DFT results

According to r2SCAN shifted to the HSE06 gap, Na3LiPt2O6 (C2/m) has a refractive index at 589 nm normal to the ab plane of 2.08, a refractive index at 589 nm for light polarized along b of 2.33 and an a-axis refractive index at 589 nm of 2.34.
At the r²SCAN level, Fe3Co2Ir3 (Pmmm) shows a total magnetic moment per atom of 2.0 μB per atom.
According to r2SCAN+U shifted to the HSE06 gap, Co6OF11 (Amm2) has a computed absorption onset relative to the band gap of 0.21 eV, an E_onset (direct absorption, α = 10/μm) of 3.12 eV, a direct contribution to the absorption coefficient at 589 nm of 0.00 per μm and a photovoltaic efficiency limit of a 0.5 μm film from direct optical transitions of 7.5 %.
According to HSE, C6H6ClN3O2 (Pc) has a computed E_g (direct) of 4.15 eV and a computed E_g^SOC of 4.15 eV.
At the r2SCAN+rVV10 level, C6H6NO8PrS (P-1) (remark: 4f levels left out) shows a computed rate of change of the minimum vertical gap with the natural logarithm of volume of -0.61 eV and a bulk modulus B of 38.9 GPa.
According to r²SCAN, BaMg5As4 (P-3m1) has a hole effective mass m_h* in the (001) plane of 1.1 mₑ and a hole effective mass along c of 0.17 mₑ.
According to r²SCAN, TbRe2 (P63/mmc) has a G of 47.7 GPa, a Young's modulus of 133 GPa, a Poisson's ratio (μ) of 0.40, a ρ_calc of 15.8 g/cm^3, a bulk modulus B of 214 GPa and a universal anisotropy index A^U of 0.68.
According to r2SCAN with spin–orbit coupling, Sr3CaN2I2 (Cm) has a spin splitting of the valence band of 0.00 meV and a CB spin splitting of 0.00 meV.